Relaxed structures from a DFT study of interstitial H near the interface of ZrO2/SiO2 on Si(001)

They can include metastable forms and reference structures, such as a clean host or a free molecule. Learned potentials proposed many of the starting structures, and made any amorphous part.

A periodic cell (H5O130Si122Zr33, net moment 1 μB), relaxed in r2SCAN:
290
Lattice="10.8885 0 0 0 10.8885 0 1.0815 -0.3679 38.1182" pbc="T T T"
O 2.879 2.72 0.227
Si 4.065 3.838 0.302
O 8.338 8.1 0.277
Si 9.486 9.249 0.274
Si 1.614 1.717 0.437
Si 2.022 7.014 0.39
Si 4.125 9.363 0.434
Si 7.222 6.947 0.518
Si 7.545 1.773 0.55
Si 9.214 3.564 0.617
Si 2.851 0.031 1.642
Si 0.266 8.125 1.575
Si 8.507 0.005 1.739
Si 5.71 2.752 1.671
Si 3.054 5.441 1.756
Si 8.334 5.358 1.828
Si 5.654 8.176 1.774
Si 0.119 2.745 1.887
Si 4.298 1.358 2.994
Si 9.806 6.774 3.021
Si 1.55 9.512 3.023
Si 1.583 4.137 3.094
Si 7.057 9.557 3.066
Si 9.799 1.278 3.222
Si 6.948 4.078 3.182
Si 4.36 6.789 3.156
Si 5.65 0.009 4.416
Si 2.951 2.716 4.408
Si 8.422 8.147 4.401
Si 2.929 8.173 4.425
Si 8.367 2.688 4.481
Si 0.233 5.468 4.474
Si 0.273 10.816 4.525
Si 5.662 5.444 4.563
Si 6.997 1.343 5.817
Si 1.622 1.352 5.817
Si 4.268 4.062 5.833
Si 9.751 4.074 5.809
Si 1.583 6.825 5.815
Si 7.072 6.815 5.832
Si 4.303 9.527 5.794
Si 9.751 9.478 5.826
Si 2.965 -0.001 7.199
Si 8.376 -0.025 7.156
Si 0.23 2.707 7.173
Si 5.65 2.711 7.18
Si 8.406 5.431 7.203
Si 2.924 5.45 7.176
Si 0.218 8.139 7.204
Si 5.676 8.17 7.176
Si 9.729 1.342 8.515
Si 1.573 4.095 8.533
Si 7.011 4.065 8.537
Si 4.307 6.791 8.529
Si 1.582 9.511 8.536
Si 7.038 9.526 8.543
Si 4.323 1.363 8.562
Si 9.754 6.79 8.576
Si 5.702 0.007 9.913
Si 11.066 -0.041 9.878
Si 8.358 2.687 9.9
Si 2.962 2.764 9.889
Si 5.658 5.427 9.909
Si 11.105 5.422 9.931
Si 2.959 8.161 9.901
Si 8.376 8.156 9.927
Si 1.567 1.36 11.124
Si 9.691 4.065 11.244
Si 4.359 9.519 11.238
Si 7.032 1.341 11.333
Si 4.325 4.087 11.321
Si 1.591 6.802 11.26
Si 6.996 6.796 11.271
Si 9.713 9.518 11.313
Si 2.97 0.064 12.462
Si 11.065 2.635 12.497
Si 8.341 5.436 12.637
Si 11.113 8.149 12.632
Si 8.333 -0.059 12.748
Si 5.684 2.711 12.714
Si 2.968 5.498 12.656
Si 5.683 8.168 12.679
Si 1.534 4.028 13.764
Si 1.669 9.582 13.799
Si 4.284 1.294 13.986
Si 9.78 1.302 13.985
Si 9.735 6.793 13.984
Si 7.011 4.101 14.093
Si 4.25 6.915 14.089
Si 7.002 9.463 14.203
Si 2.625 2.502 15.13
Si 10.944 5.166 15.139
Si 0.553 0.156 15.229
Si 8.723 2.94 15.27
Si 3.277 8.763 15.293
Si 5.102 10.389 15.302
Si 5.834 5.756 15.371
Si 8.242 7.829 15.518
O 1.563 1.369 15.632
O 9.851 4.058 15.711
O 7.057 6.746 15.803
H 0.86 5.8 16.203
O 3.044 3.299 16.469
O 8.17 2.168 16.589
O 11.207 10.228 16.622
H 5.39 -0.064 16.697
O 5.045 5.43 16.748
O 2.494 8.646 16.747
O 8.918 8.11 16.978
Si 1.289 9.353 17.621
O 6.472 3.618 17.848
Si 2.56 3.365 18.026
O 10.014 5.914 17.97
Si 7.827 2.753 18.078
O 1.042 3.981 18.09
Si 5.279 4.67 18.161
Si 9.778 7.498 18.241
O 11.226 8.222 18.263
O 9.206 3.494 18.532
O 2.621 1.888 18.638
O 3.806 4.197 18.674
Si 10.485 4.517 18.685
O 1.971 10.256 18.761
O 7.351 1.596 19.063
O 5.899 5.613 19.306
Si 2.051 0.749 19.634
O 8.982 7.735 19.642
O 11.431 1.221 19.996
O 6.572 10.148 20.016
O 10.723 4.807 20.233
Si 7.475 0.591 20.325
O 9.072 0.278 20.413
Si 6.342 5.264 20.835
O 2.94 0.586 20.955
Si 10.306 1.03 21.125
O 7.795 4.618 21.062
Si 9.198 8.038 21.241
Zr 5.928 8.891 21.397
O 5.269 4.212 21.474
O 6.324 6.737 21.516
O 10.406 8.989 21.508
O 7.072 1.222 21.738
O 3.234 5.788 21.708
O 9.944 2.44 21.882
Zr 9.684 4.468 21.851
O 4.072 8.278 21.876
O 7.857 8.644 22.035
O 9.334 6.645 22.117
O 2.866 3.173 22.23
O 1.497 7.687 22.226
Si 3.889 4.413 22.268
Si 2.98 7.213 22.421
O 10.864 0.285 22.452
O 5.253 10.396 22.654
Zr 3.222 1.08 22.896
O 11.258 4.753 23.164
Zr 11.535 9.264 23.168
Zr 7.55 6.698 23.355
O 2.531 9.99 23.395
Zr 6.526 0.914 23.656
O 4.918 2.069 23.677
O 1.571 1.795 23.78
O 3.827 4.675 23.908
O 8.813 4.88 23.93
O 6.422 5.109 23.888
Zr 10.403 1.532 24.124
O 8.381 2.028 24.106
O 3.307 7.252 24.089
O 5.84 7.69 24.061
Zr 1.855 3.813 24.219
Zr 4.386 9.258 24.236
Zr 10.39 6.033 24.722
O 11.393 7.871 24.724
O 8.678 7.476 24.822
O 10.66 10.602 24.886
O 6.243 10.156 24.952
Zr 7.476 3.669 25.081
Zr 4.986 6.018 25.085
O 3.762 0.385 25.189
O 11.004 3.085 25.371
O 1.365 5.498 25.411
O 6.545 1.709 25.693
O 2.721 3.04 25.988
O 5.578 4.121 25.976
Zr 2.052 7.313 26.043
O 3.707 8.741 26.112
Zr 4.597 2.301 26.164
O 6.651 6.302 26.434
O 9.758 5.993 26.596
O 8.572 9.753 26.584
O 3.687 6.111 26.684
Zr 8.287 7.59 26.865
Zr 6.758 10.618 26.864
O 1.478 0.776 26.992
O 7.985 3.735 26.988
O 1.321 9.084 27.021
Zr 10.486 10.339 26.96
Zr 3.035 10.456 26.997
O 9.945 1.419 27.163
Zr 0.986 2.728 27.271
O 4.792 0.657 27.532
O 6.476 8.785 27.732
O 1.372 6.59 27.949
Zr 6.47 4.868 27.962
O 9.962 8.02 28.064
O 5.073 3.188 28.182
O 7.369 1.032 28.322
O 10.417 3.921 28.289
Zr 8.903 2.489 28.503
O 2.307 3.823 28.474
O 8.078 6.115 28.589
Zr 3.138 5.732 28.696
Zr 10.07 5.911 28.741
O 5.19 6.258 28.995
O 2.815 9.818 29.002
Zr 0.975 8.468 29.119
O 10.7 10.302 29.054
Zr 5.709 1.689 29.406
O 0.948 1.886 29.512
H 2.831 7.499 29.529
O 7.282 3.423 29.557
Zr 5.739 8.229 29.554
O 5.453 10.446 29.894
O 3.78 1.493 30.085
O 11.028 6.991 30.272
O 9.284 1.846 30.418
Zr 2.41 2.966 30.361
O 2.951 5.061 30.58
O 7.356 8.107 30.564
Zr 10.94 0.489 30.738
Zr 3.594 10.344 30.713
O 9.574 4.608 30.937
O 1.078 9.359 31.061
O 4.491 8.494 31.168
O 5.878 2.479 31.45
Zr 7.956 3.248 31.542
O 1.992 0.875 31.817
O 1.092 3.669 31.856
Si 10.615 4.49 32.146
Si 7.718 8.39 32.113
O 3.539 3.357 32.303
O 7.107 4.935 32.281
Zr 11.196 7.894 32.285
O 9.919 0.037 32.449
O 9.194 7.875 32.396
O 2.447 7.204 32.485
O 7.474 9.951 32.457
Si 4.87 2.575 32.717
Zr 2.55 5.168 32.657
O 7.882 1.707 32.816
O 11.259 5.822 32.789
O 6.556 7.585 33.004
O 3.2 9.833 32.968
Si 8.443 0.224 33.075
O 4.298 1.105 33.143
Si 2.774 0.482 33.203
O 4.769 5.93 33.203
Zr 4.1 7.968 33.191
O 9.833 3.598 33.303
Si 6.412 5.933 33.306
O 5.487 3.294 34.061
O 11.225 8.693 34.144
O 1.943 0.799 34.525
O 2.428 5.176 34.647
O 8.285 0.043 34.713
O 7.218 5.799 34.731
Si 10.027 3.435 34.935
O 3.432 7.596 35.084
O 11.545 2.893 35.337
O 8.843 2.486 35.478
O 9.667 4.89 35.543
O 9.275 7.448 35.481
Si 1.99 1.96 35.649
O 3.529 2.527 35.587
Si 5.155 2.776 35.57
Si 10.777 8.112 35.557
Si 7.857 1.219 35.726
Si 8.511 6.034 35.679
Si 2.447 6.432 35.652
O 6.245 1.556 35.753
O 11.836 6.968 35.994
O 5.475 3.78 36.836
O 10.812 9.207 36.813
O 1.892 1.254 37.123
O 2.873 5.841 37.13
O 8.203 0.739 37.24
O 7.88 5.977 37.192
H 5.854 9.566 37.344
H 10.814 3.652 37.435
O 4.123 7.855 38.11

A periodic cell (H5O130Si122Zr33, net moment 1 μB), relaxed in r2SCAN:
290
Lattice="10.8885 0 0 0 10.8885 0 1.0815 -0.3679 38.1182" pbc="T T T"
O 2.86 2.725 0.159
O 8.316 8.112 0.217
Si 4.03 3.859 0.308
Si 9.452 9.276 0.297
Si 1.595 1.731 0.436
Si 1.976 7.025 0.443
Si 4.082 9.356 0.438
Si 7.199 6.97 0.519
Si 7.506 1.803 0.584
Si 9.184 3.576 0.626
Si 2.822 0.041 1.63
Si 0.228 8.151 1.585
Si 8.471 0.023 1.74
Si 5.671 2.781 1.674
Si 3.026 5.448 1.765
Si 8.306 5.381 1.818
Si 5.627 8.187 1.767
Si 0.102 2.757 1.875
Si 4.269 1.37 2.994
Si 9.775 6.789 3.031
Si 1.528 9.53 3.031
Si 1.556 4.144 3.106
Si 7.026 9.568 3.072
Si 9.78 1.291 3.218
Si 6.925 4.1 3.184
Si 4.342 6.798 3.161
Si 5.624 0.022 4.411
Si 2.927 2.725 4.405
Si 2.91 8.184 4.417
Si 8.395 8.161 4.399
Si 8.347 2.702 4.468
Si 0.21 5.483 4.471
Si 0.251 10.833 4.523
Si 5.645 5.46 4.565
Si 1.604 1.364 5.822
Si 6.979 1.356 5.81
Si 4.25 4.07 5.83
Si 9.731 4.084 5.807
Si 1.566 6.837 5.813
Si 7.055 6.829 5.838
Si 4.283 9.537 5.795
Si 9.731 9.49 5.825
Si 8.359 -0.011 7.145
Si 2.949 0.009 7.194
Si 0.212 2.721 7.165
Si 5.636 2.721 7.17
Si 8.391 5.442 7.197
Si 2.908 5.461 7.165
Si 5.659 8.184 7.171
Si 11.091 8.151 7.195
Si 9.716 1.351 8.509
Si 1.561 4.106 8.527
Si 6.999 4.073 8.532
Si 4.293 6.798 8.525
Si 1.569 9.518 8.533
Si 7.026 9.538 8.54
Si 4.314 1.37 8.558
Si 9.744 6.798 8.573
Si 5.692 0.015 9.907
Si 11.056 -0.031 9.865
Si 8.347 2.696 9.887
Si 2.955 2.774 9.873
Si 5.648 5.436 9.897
Si 11.097 5.432 9.923
Si 2.95 8.168 9.892
Si 8.367 8.167 9.915
Si 1.564 1.367 11.111
Si 9.684 4.07 11.236
Si 4.353 9.523 11.236
Si 7.028 1.348 11.325
Si 4.319 4.094 11.311
Si 1.586 6.809 11.257
Si 6.989 6.804 11.262
Si 9.707 9.525 11.305
Si 2.965 0.071 12.444
Si 11.065 2.642 12.474
Si 8.338 5.445 12.616
Si 2.967 5.504 12.646
Si 11.112 8.162 12.619
Si 8.332 -0.05 12.736
Si 5.679 2.718 12.699
Si 5.681 8.169 12.672
Si 1.536 4.026 13.752
Si 1.669 9.594 13.795
Si 4.282 1.296 13.97
Si 9.791 1.308 13.97
Si 9.736 6.798 13.968
Si 7.012 4.107 14.078
Si 4.255 6.907 14.092
Si 7.005 9.469 14.196
Si 2.631 2.502 15.109
Si 10.946 5.169 15.113
Si 0.561 0.169 15.219
Si 8.734 2.953 15.229
Si 3.282 8.761 15.271
Si 5.099 10.388 15.285
Si 5.847 5.755 15.363
Si 8.247 7.83 15.496
O 1.57 1.38 15.651
O 9.852 4.07 15.715
O 7.062 6.753 15.806
H 0.855 5.799 16.187
O 3.072 3.309 16.448
O 8.189 2.171 16.555
O 11.211 10.24 16.624
H 5.374 -0.062 16.683
O 2.499 8.643 16.738
O 5.104 5.418 16.774
O 8.929 8.083 16.975
Si 1.295 9.35 17.597
O 6.49 3.563 17.902
Si 7.863 2.715 18.046
Si 2.6 3.351 17.999
O 10.048 5.892 17.998
O 1.075 3.947 18.105
Si 5.313 4.639 18.169
Si 9.797 7.481 18.22
O 11.233 8.225 18.266
O 9.23 3.462 18.542
O 2.693 1.867 18.605
O 3.831 4.186 18.679
Si 10.513 4.48 18.672
O 1.979 10.238 18.761
O 7.428 1.513 19.006
O 5.936 5.551 19.354
Si 2.102 0.742 19.596
O 8.996 7.697 19.64
O 0.608 1.269 19.97
O 6.678 10.057 19.97
O 10.745 4.75 20.241
Si 7.568 0.512 20.253
O 9.169 0.227 20.375
O 2.97 0.571 20.938
Si 6.38 5.173 20.868
Si 10.385 1.006 21.085
O 7.837 4.548 21.139
Si 9.216 7.979 21.229
Zr 5.982 8.793 21.316
O 5.308 4.121 21.514
O 10.421 8.925 21.527
O 6.352 6.643 21.571
O 7.17 1.142 21.676
O 3.295 5.706 21.813
O 10.003 2.391 21.905
Zr 9.752 4.453 21.868
O 4.128 8.206 21.972
O 7.874 8.576 22.037
O 9.351 6.593 22.118
O 2.854 3.127 22.235
O 1.538 7.616 22.235
Si 3.934 4.307 22.314
O 10.96 0.241 22.4
Si 3.014 7.141 22.471
O 5.402 10.254 22.599
Zr 3.179 1.059 22.89
O 11.304 4.787 23.218
Zr 0.676 9.198 23.151
O 2.552 9.927 23.349
Zr 7.59 6.626 23.372
O 5.025 1.97 23.528
Zr 6.637 0.829 23.566
O 1.527 1.787 23.813
O 6.464 5.014 23.942
Zr 10.398 1.52 24.024
O 3.918 4.487 23.99
O 8.854 4.877 24.005
O 8.399 2.027 24.069
O 3.336 7.166 24.139
O 5.887 7.613 24.113
Zr 4.428 9.187 24.162
Zr 1.859 3.766 24.276
O 11.449 7.827 24.745
Zr 10.437 6.005 24.811
O 8.723 7.474 24.838
O 10.597 10.595 24.841
O 6.199 10.144 24.956
O 3.706 0.374 25.063
Zr 7.512 3.624 25.132
Zr 5.033 5.956 25.099
O 10.935 3.095 25.36
O 6.568 1.689 25.619
Zr 4.471 2.312 25.617
O 1.375 5.484 25.579
O 2.636 3.056 26.103
O 5.601 4.071 26.125
Zr 2.117 7.348 26.106
O 3.695 8.803 26.092
O 6.679 6.337 26.448
O 8.536 9.824 26.601
O 9.763 6.031 26.705
O 3.75 6.074 26.651
Zr 6.721 -0.138 26.813
Zr 8.28 7.647 26.828
Zr 10.466 10.417 26.893
Zr 3.025 10.549 26.934
O 1.411 0.81 26.994
O 7.987 3.782 27.049
O 1.254 9.157 26.967
O 9.873 1.473 27.174
Zr 0.883 2.763 27.25
O 4.704 0.872 27.453
O 6.455 8.873 27.673
Zr 6.472 4.952 28.006
O 9.957 8.038 28.081
O 1.828 6.89 28.181
O 7.209 1.142 28.375
O 10.348 3.955 28.362
Zr 8.844 2.512 28.537
O 2.163 3.844 28.52
Zr 3.32 5.509 28.614
O 4.834 3.727 28.658
O 8 6.248 28.671
Zr 9.933 5.926 28.853
O 2.773 9.688 28.927
O 5.182 6.427 28.987
Zr 11.711 8.571 29.088
O 10.588 10.376 29.06
Zr 5.539 1.944 29.309
Zr 5.803 8.352 29.468
O 0.889 1.902 29.564
O 7.255 3.51 29.556
O 3.671 1.492 30.019
O 5.3 10.344 29.986
O 10.989 7.055 30.272
Zr 2.33 3.014 30.366
O 9.229 1.909 30.463
O 2.878 5.296 30.57
O 7.354 8.232 30.579
Zr 3.427 10.376 30.633
Zr 10.853 0.535 30.762
O 9.517 4.701 30.936
H 3.593 7.478 30.855
O 4.195 8.23 30.968
O 1.072 9.416 31.039
O 5.821 2.52 31.413
Zr 7.891 3.29 31.561
O 1.957 0.905 31.829
O 1.045 3.751 31.846
Si 10.557 4.56 32.148
Si 7.67 8.466 32.141
O 3.521 3.455 32.217
O 7.024 4.997 32.246
Zr 11.137 7.96 32.317
O 9.141 7.935 32.426
O 9.845 0.066 32.465
O 7.398 10.012 32.505
O 2.408 7.291 32.575
Si 4.832 2.66 32.701
Zr 2.501 5.231 32.666
O 7.815 1.759 32.826
O 11.213 5.893 32.782
O 3.298 9.886 32.877
O 6.469 7.652 32.978
Si 8.375 0.281 33.114
O 4.262 1.207 33.146
Si 2.784 0.519 33.194
O 4.714 6.002 33.238
O 9.777 3.647 33.278
Si 6.367 5.988 33.303
Zr 4.045 8.004 33.383
O 5.429 3.383 34.042
O 11.197 8.743 34.154
O 1.949 0.77 34.524
O 2.381 5.232 34.644
O 8.24 0.1 34.737
O 7.199 5.864 34.698
Si 9.989 3.468 34.928
O 3.366 7.623 35.167
O 11.509 2.887 35.266
O 9.229 7.502 35.444
O 8.79 2.541 35.454
O 3.474 2.579 35.529
O 9.648 4.942 35.497
Si 1.957 1.961 35.641
Si 5.102 2.839 35.565
Si 10.722 8.171 35.581
O 6.192 1.615 35.704
Si 8.486 6.08 35.678
Si 2.36 6.428 35.722
Si 7.803 1.28 35.752
O 11.761 6.994 35.98
O 5.423 3.832 36.823
O 10.784 9.253 36.819
O 1.866 1.268 37.104
O 8.143 0.805 37.249
O 2.785 5.842 37.17
O 7.855 6.003 37.173
H 5.801 9.546 37.331
H 10.751 3.629 37.415
O 4.086 7.841 38.09

A periodic cell (H5O130Si122Zr33, net moment 1 μB), relaxed in r2SCAN:
290
Lattice="10.8885 0 0 0 10.8885 0 1.0815 -0.3679 38.1182" pbc="T T T"
O 2.867 2.718 0.16
O 8.322 8.103 0.229
Si 4.047 3.844 0.297
Si 9.461 9.264 0.298
Si 1.607 1.718 0.433
Si 2.004 7.029 0.405
Si 4.106 9.364 0.436
Si 7.207 6.96 0.532
Si 7.53 1.792 0.59
Si 9.198 3.571 0.631
Si 2.836 0.036 1.632
Si 0.249 8.141 1.569
Si 8.489 0.014 1.748
Si 5.686 2.77 1.668
Si 3.041 5.448 1.741
Si 8.32 5.374 1.825
Si 5.638 8.185 1.772
Si 0.117 2.75 1.874
Si 4.282 1.367 2.994
Si 9.793 6.787 3.025
Si 1.538 9.522 3.024
Si 1.572 4.145 3.094
Si 7.038 9.565 3.075
Si 9.795 1.287 3.221
Si 6.935 4.091 3.182
Si 4.348 6.792 3.155
Si 5.635 0.02 4.411
Si 2.939 2.727 4.399
Si 2.919 8.179 4.413
Si 8.41 8.158 4.396
Si 8.358 2.697 4.467
Si 0.225 5.48 4.465
Si 0.266 10.828 4.521
Si 5.653 5.456 4.559
Si 1.615 1.364 5.816
Si 6.988 1.355 5.81
Si 4.258 4.071 5.828
Si 9.741 4.084 5.802
Si 1.575 6.837 5.811
Si 7.064 6.828 5.832
Si 4.291 9.534 5.791
Si 9.742 9.49 5.824
Si 8.368 -0.011 7.144
Si 2.958 0.01 7.19
Si 0.221 2.721 7.16
Si 5.643 2.722 7.168
Si 8.4 5.442 7.192
Si 2.917 5.463 7.163
Si 0.211 8.151 7.193
Si 5.668 8.183 7.166
Si 9.723 1.354 8.507
Si 1.567 4.108 8.523
Si 7.005 4.076 8.529
Si 4.3 6.802 8.523
Si 1.575 9.522 8.53
Si 7.033 9.539 8.536
Si 4.32 1.373 8.555
Si 9.749 6.801 8.569
Si 5.699 0.019 9.901
Si 11.061 -0.027 9.863
Si 8.353 2.701 9.885
Si 2.96 2.778 9.87
Si 5.654 5.439 9.895
Si 11.103 5.436 9.918
Si 2.955 8.173 9.889
Si 8.372 8.17 9.912
Si 1.565 1.375 11.11
Si 9.687 4.079 11.232
Si 4.357 9.531 11.231
Si 7.031 1.354 11.322
Si 4.322 4.099 11.308
Si 1.589 6.815 11.253
Si 6.993 6.809 11.26
Si 9.71 9.532 11.303
Si 2.971 0.081 12.439
Si 11.063 2.651 12.472
Si 2.969 5.509 12.642
Si 8.342 5.455 12.616
Si 11.114 8.168 12.616
Si 8.333 -0.042 12.734
Si 5.682 2.724 12.697
Si 5.683 8.178 12.666
Si 1.532 4.037 13.751
Si 1.671 9.604 13.784
Si 4.282 1.307 13.972
Si 9.786 1.323 13.97
Si 9.736 6.812 13.973
Si 7.015 4.116 14.075
Si 4.256 6.915 14.084
Si 7.002 9.479 14.193
Si 2.627 2.514 15.108
Si 10.942 5.181 15.114
Si 0.56 0.182 15.203
Si 8.731 2.966 15.238
Si 3.279 8.768 15.261
Si 5.095 10.395 15.282
Si 5.849 5.765 15.354
Si 8.241 7.846 15.499
O 1.571 1.387 15.653
O 9.85 4.082 15.724
O 7.062 6.762 15.808
H 0.848 5.81 16.194
O 3.058 3.332 16.445
O 8.182 2.195 16.572
O 11.197 10.243 16.6
H 5.371 -0.061 16.683
O 2.487 8.642 16.725
O 5.101 5.421 16.761
O 8.909 8.112 16.984
Si 1.283 9.359 17.573
O 6.48 3.58 17.93
Si 2.587 3.39 17.993
O 10.023 5.929 18.018
Si 7.86 2.742 18.062
O 1.065 3.992 18.108
Si 5.306 4.667 18.167
Si 9.779 7.519 18.231
O 11.222 8.25 18.268
O 2.663 1.907 18.605
O 9.227 3.494 18.552
O 3.823 4.215 18.677
Si 10.503 4.518 18.679
O 1.969 10.264 18.724
O 7.445 1.544 19.038
O 5.926 5.599 19.338
Si 2.06 0.763 19.558
O 8.994 7.762 19.658
O 11.448 1.268 19.938
O 6.634 10.125 20.035
O 10.741 4.78 20.249
Si 7.524 0.582 20.318
O 9.115 0.27 20.499
O 2.939 0.581 20.899
Si 6.373 5.224 20.852
Si 10.386 1.04 21.111
O 7.827 4.582 21.116
Si 9.193 8.029 21.252
Zr 5.958 8.843 21.368
O 5.293 4.173 21.49
O 6.352 6.691 21.562
O 10.383 8.984 21.59
O 7.07 1.239 21.715
O 3.258 5.77 21.737
O 10.024 2.43 21.931
Zr 9.727 4.492 21.863
O 4.109 8.252 21.954
O 9.329 6.629 22.117
O 7.853 8.621 22.071
O 2.864 3.152 22.206
O 1.522 7.668 22.245
Si 3.901 4.376 22.254
O 11.046 0.301 22.399
Si 3 7.187 22.459
O 5.315 10.342 22.646
Zr 3.17 1.036 22.82
O 11.305 4.828 23.206
Zr 0.667 9.234 23.187
Zr 7.582 6.661 23.387
O 2.559 9.969 23.37
Zr 6.579 0.877 23.619
O 4.895 1.987 23.69
O 1.618 1.818 23.823
O 3.86 4.603 23.91
O 6.466 5.036 23.909
Zr 10.431 1.557 24.038
O 8.859 4.891 23.996
O 8.409 2.019 24.082
O 3.33 7.212 24.128
O 5.876 7.645 24.114
Zr 1.859 3.838 24.229
Zr 4.415 9.221 24.229
Zr 10.423 6.033 24.824
O 11.455 7.846 24.773
O 10.625 10.618 24.821
O 8.724 7.477 24.858
O 6.24 10.155 24.962
Zr 7.519 3.642 25.127
Zr 5.027 5.953 25.078
O 3.724 0.325 25.184
O 10.989 3.109 25.332
O 1.379 5.482 25.566
O 6.59 1.685 25.652
Zr 4.541 2.215 25.852
O 2.715 3.045 25.999
O 5.593 4.03 26.037
Zr 2.13 7.322 26.131
O 3.719 8.762 26.148
O 6.706 6.275 26.427
O 3.754 6.032 26.628
O 8.583 9.784 26.611
O 9.773 6.007 26.705
Zr 6.781 -0.223 26.863
Zr 8.286 7.606 26.872
Zr 10.502 10.428 26.893
O 1.469 0.803 26.985
O 8.003 3.752 27.036
O 1.279 9.14 26.998
Zr 3.024 10.471 27.043
O 9.922 1.483 27.119
Zr 0.936 2.751 27.244
O 4.725 0.867 27.482
O 6.475 8.823 27.686
Zr 6.504 4.909 28.013
O 9.965 7.98 28.114
O 1.873 6.872 28.2
O 7.28 1.124 28.328
O 10.392 3.939 28.329
Zr 8.898 2.486 28.539
O 2.249 3.764 28.467
O 4.918 3.632 28.561
Zr 3.351 5.466 28.622
O 8.018 6.203 28.682
Zr 9.953 5.886 28.887
O 5.212 6.368 28.972
O 2.777 9.707 29.027
O 10.599 10.376 28.999
Zr 11.701 8.552 29.117
Zr 5.616 1.871 29.37
O 0.867 1.903 29.524
Zr 5.757 8.314 29.536
O 7.316 3.478 29.565
O 5.423 10.468 29.855
O 3.724 1.512 30.049
O 11.005 7.002 30.273
Zr 2.329 2.967 30.387
O 9.237 1.863 30.458
O 2.92 5.135 30.537
O 7.345 8.2 30.586
Zr 3.61 10.356 30.713
Zr 10.876 0.497 30.759
O 9.601 4.665 30.944
O 4.339 8.395 31.018
O 0.888 9.402 31.034
H 2.808 7.542 31.317
O 5.881 2.465 31.43
Zr 7.968 3.251 31.582
O 1.909 0.931 31.788
O 1.109 3.748 31.9
O 3.561 3.386 32.236
Si 10.63 4.569 32.185
O 2.397 7.29 32.17
Si 7.637 8.431 32.154
O 7.112 4.954 32.254
Zr 11.058 7.948 32.327
O 9.092 7.868 32.444
O 9.853 0.017 32.457
O 7.398 9.98 32.518
Si 4.856 2.554 32.695
Zr 2.673 5.204 32.68
O 7.858 1.725 32.847
O 11.247 5.913 32.822
O 3.084 9.825 32.822
O 4.238 1.084 33.043
O 6.481 7.58 32.997
Si 8.396 0.237 33.124
Si 2.706 0.467 33.157
O 4.767 5.874 33.2
O 9.81 3.643 33.288
Si 6.412 5.914 33.308
Zr 4.164 7.972 33.297
O 5.464 3.259 34.036
O 11.198 8.694 34.164
O 1.919 0.776 34.501
O 2.368 5.212 34.627
O 8.273 0.054 34.747
O 7.209 5.799 34.72
Si 10.008 3.448 34.94
O 3.305 7.623 35.057
O 11.525 2.881 35.293
O 8.81 2.506 35.448
O 3.5 2.521 35.519
O 9.655 4.91 35.529
O 9.225 7.47 35.458
Si 1.967 1.94 35.637
Si 5.129 2.769 35.571
Si 10.722 8.132 35.595
O 6.221 1.551 35.738
Si 8.491 6.044 35.699
Si 2.362 6.436 35.682
Si 7.837 1.236 35.761
O 11.753 6.956 36.005
O 5.446 3.789 36.809
O 10.783 9.232 36.819
O 1.883 1.244 37.101
O 2.837 5.859 37.125
O 7.856 5.983 37.193
O 8.194 0.773 37.258
H 5.837 9.565 37.342
H 10.769 3.627 37.423
O 4.111 7.855 38.074
